Simulation summary

Q: What does HSE06 hybrid DFT give for W (Pm-3n)?
A: The mean density of states in a window of roughly ±0.2 eV centred on E_F is 0.169 states/eV per atom.

Q: What does HSE06 hybrid DFT give for Mo5Ni2Pt3 (Cm) (at a pressure of 10 GPa)?
A: The mean density of states in a window of roughly ±0.2 eV centred on E_F is 0.548 states/eV per atom.

Q: What does WC give for Cu3Ga2Pd3 (Pmmm)?
A: The mean density of states in a window of roughly ±0.2 eV centred on E_F is 0.276 states/eV per atom.

Q: What does HSE06 hybrid DFT give for Ag5Au2 (I4/mmm) (+2% (100) biaxial strain) (remark: doubtful: the k-mesh, or the interpolation on it, may be too coarse)?
A: The mean density of states in a window of roughly ±0.2 eV centred on E_F is 0.202 states/eV per atom.

Q: What does HSE12s give for La4BiTe3 (Cmmm)?
A: The mean density of states in a window of roughly ±0.2 eV centred on E_F is 0.471 states/eV per atom.

Q: What does DFT (PBEsol) give for MgNPb2Sb (P4/mmm)?
A: The mean density of states in a window of roughly ±0.2 eV centred on E_F is 0.341 states/eV per atom.

Q: What does DFT (PBEsol) give for C2N2NbTi3 (R-3m) (at a pressure of 6 GPa)?
A: The mean density of states in a window of roughly ±0.2 eV centred on E_F is 0.355 states/eV per atom.

Task: estimate the r2SCAN meta-GGA result for CrNi6Sn (P4/mmm) (-1% uniaxial strain along [001]).
Answer: mean density of states in a window of roughly ±0.2 eV centred on E_F 0.987 states/eV per atom, DOS spin polarization near E_F 48.68 %, maximum atom-resolved spin moment 2.589 μ_B, strain energy per atom 0.433 meV atom⁻¹ and axial stress under uniaxial loading (tensile positive) -1.326 GPa